Within B3LYP-D4/C-PCM with 12 explicit outer waters, aqueous [Ta(C5H9NO2)(OH)5] (octahedral, singlet, ligand bound by 1 carboxyl O, protonated at amine N; ligand, in any protonation state: L-prolinate) is found to have a mean coordination bond length ⟨Ta–O(carboxyl)⟩ of 2.161 Å, a ⟨r(Ta–OOH)⟩ of 1.980 Å, a number of hydrogen bonds accepted from the solute by outer-shell water molecules of 6 and a number of H-bonds accepted from outer-shell waters of 6.